Simulation summary

We ran B2GP-PLYP-D3(BJ)//ωB97X-D3(BJ) on cleavage of the GeBr<sub>2</sub>–F bond in gas-phase GeFBr<sub>2</sub> (remark: not checked against measurements) and found that its bond dissociation energy at 0 K is 3.25 eV.